Computed values

rSCAN predicts that SrNi2ZrO6 (P4/mmm) (at 12 GPa) has a density of electronic states g(E) within roughly 0.2 eV on either side of the Fermi level of 0.243 states/eV per atom.
rev-vdW-DF2 predicts that 1T-CrSe2 (biaxially strained by -0.75% in the (0001) plane) has a density of electronic states g(E) within roughly 0.2 eV on either side of the Fermi level of 0.579 states/eV per atom, an average vF of 3.648 10⁵ m/s, a degree of spin polarisation around EF of 71.85 %, a maximum spin magnetic moment on a single atom of 2.459 Bohr magnetons, a strain-induced change in total energy of 0.937 meV per atom and a direction-averaged in-plane stress σip (positive for tension) of -0.892 GPa.
WC predicts that VMn2Sn (No. 225) (remark: doubtful) has a density of electronic states g(E) within roughly 0.2 eV on either side of the Fermi level of 0.638 states/eV per atom, an average vF of 2.222 10⁵ m/s, a degree of spin polarisation around EF of -89.01 % and a maximum spin magnetic moment on a single atom of 0.826 Bohr magnetons.
PBEsol predicts that GeBiGaSe4 (No. 119) (lattice fixed to that of GeBiSbSe4) has a density of electronic states g(E) within roughly 0.2 eV on either side of the Fermi level of 0.300 states/eV per atom.